compound, symmetry, method, remark, enthalpy of mixing ΔH_mix from the Cm end members CuHgInTe3 and CuHgInS3 [meV per atom]
ordered CuHgInTe1.5S1.5, "P1, No. 1", HSE06, doubtful: it includes the strain energy of another functional's geometry, 30.17